{"formula": "alpha-quartz SiO2", "sg": "P3221", "case": "B on Si's site next to N on O's site, charge +1, spin 1/2, about C1 symmetry, nucleus: O with 1 N at 1.33 Å and 1 Si at 1.75 Å, 1.33 Å from the atom with the most spin", "xc": "r2SCAN on HSE06 geometries", "¹⁷O quadrupole coupling constant [MHz]": -12.9, "net spin within the atom's Voronoi cell [electrons]": 0.258}
{"formula": "process RhI(CO)2(g) + e⁻ → Rh(CO)2(g) + I⁺(g) + 2e⁻", "xc": "PBE0-D3(BJ)//ωB97X-D3(BJ)", "remark": "not checked against measurements; includes a large, rough spin-orbit shift", "thermochemical threshold E_th(0 K) [eV]": 13.03}